PBE run on K5NaSb2O8 (P2) (remark: doubtful: it includes the strain energy of another functional's geometry) finished: K₃SbO₄–Na₃SbO₄ mixing energy (P2/c endmembers as reference) = 6.887 meV per atom
PBEsol run on monoclinic K₃Na₃Sb₂O₈ (#3) finished: K₃SbO₄–Na₃SbO₄ mixing energy (P2/c endmembers as reference) = 37.87 meV per atom